Calculated properties

1. the reaction MoI2* → MoI* + I* on Mo(111): optB88-vdW//rev-vdW-DF2 (remark: this method puts whole depositions too far uphill) reaction energy with each species adsorbed separately -0.05 eV
2. CH2 + O → CH + OH reaction with all species adsorbed on W(110): harmonic transition-state theory on RPBE//rev-vdW-DF2 base-10 logarithm of the per-site forward rate constant in s⁻¹ at 200 °C and unit coverages 1.1, base-10 logarithm of the per-site forward rate constant in s⁻¹ at 300 °C and unit coverages 3.2, base-10 logarithm of the per-site forward rate constant in s⁻¹ at 400 °C and unit coverages 4.7, log10 of the reverse rate constant in s⁻¹ at 300 °C, per site at unit coverages 6.7